Computed values

compound	space group	case	functional	remark	electron affinity [eV]	measured
rhombohedral molybdenum disulfide	-	two-dimensional crystal, 4 layers	PBE+D3(BJ)	doubtful	4.4	MoS2 (P63/mmc): electron affinity = 4 eV
ordered Sn₀.₅Si₀.₅C(112̄0) slab	R3m, No. 160	8.3 Å film	DFT-LDA	-	5.0	-
ScTe2Sb3Se	R3m	(11-20) surface, 8.3 Å film	DFT (PBE)	-	4.2	-
ordered Mg₀.₆Zn₀.₄O(110) slab	I4/mmm, No. 139	8.5 Å film	DFT (PBEsol)	-	3.0	-
t-hafnium oxide(100) slab	-	9.0 Å film	r²SCAN+D3(BJ)-ATM	-	1.6	HfO2 (phase not stated): electron affinity = 2.7 eV
Ga₂AlSb₃(010) slab	Imm2, No. 44	19.5 Å film	PBE+D3	-	4.0	-
ordered SnS₀.₅Se₀.₅	Pmc2₁, No. 26	two-dimensional crystal, 3 layers	DFT-LDA	doubtful	4.0	-
ordered SnS₁.₅Se₀.₅	Pmc2₁, No. 26	two-dimensional crystal, 1 layer	DFT-LDA	doubtful	5.7	-
Mg₂ZnO₃(001) slab	Immm, No. 71	13.6 Å film	DFT (PBEsol)	-	3.0	-
yttrium orthoaluminate(112̄0) slab	R3̄c, No. 167	5.3 Å film	DFT (PBEsol)	-	2.3	-
Na3Li3Sb2	P3m1	(11-20) surface, 7.6 Å film	PBE+D3	-	2.7	-
α-LiAlO2	R-3m	(11-20) surface, 5.7 Å film	HSE06@PBE	-	2.2	-
PbSb2Te4	-	sheet	DFT (PBE)	-	4.4	-
GaSbP₆(112̄0) slab	R3m, No. 160	7.3 Å film	r2SCAN meta-GGA	-	4.5	-
LiCuO(110) slab	I4/mmm, No. 139	12.0 Å film	DFT (PBEsol)	-	2.4	-
zinc-blende aluminum antimonide(110) slab	-	6.6 Å film	SCAN	-	4.9	electron affinity = 3.65 eV (single crystal, (110) face, photoelectric threshold minus gap)
wurtzite zinc selenide(101̄0) slab	-	3.4 Å film	PBE+D3(BJ)	-	3.0	ZnSe (F-43m): electron affinity = 3.9 eV
In3P2As	P3m1	(11-20) surface, 4.2 Å film	DFT-LDA	-	3.9	-
Al₂NP(112̄0) slab	P3m1, No. 156	6.9 Å film	vdW-DF-C09	-	3.6	-
BiSbTe₃	-	two-dimensional crystal	DFT (PBE)	-	4.3	-
ordered InP₀.₈As₀.₂(112̄0) slab	R3m, No. 160	8.5 Å film	PBE0+D3(BJ)-ATM	-	3.5	-
3R-MoSSe	-	two-dimensional crystal, 2 layers	r2SCAN meta-GGA	doubtful	5.0	-
γ-yttrium disilicate(010) slab	P2₁/c, No. 14	16.2 Å film	DFT (PBE)	-	2.2	-
3R-copper indium oxide(112̄0) slab	-	10.1 Å film	r2SCAN meta-GGA	-	4.0	-
chalcopyrite zinc tin phosphide(110) slab	I4̄2d, No. 122	8.0 Å film	HSE06@PBE	-	4.3	ZnSnP2 (chalcopyrite, I-42d): electron affinity = 4.25 eV
tetragonal silicon disulfide(110) slab	-	11.4 Å film	MS2	-	4.2	-
AlNbN₂Br₂	Pm, No. 6	two-dimensional crystal, 1 layer	WC	-	4.5	-
PbSnOF₂(100) slab	Pmmn, No. 59	11.9 Å film	DFT (PBEsol)	-	3.4	-
Li2TaNbO6	R-3	(11-20) surface, 7.7 Å film	vdW-DF-C09	-	4.1	-
ordered PbSe₀.₅S₀.₅	-	two-dimensional crystal	DFT-LDA	-	3.5	-
LiBiSeTe(100) slab	Pmn2₁, No. 31	8.9 Å film	DFT (PBEsol)	-	4.3	-
Cd3Br4Cl2	P-1	sheet, 1 layer	r²SCAN+D4	-	3.6	-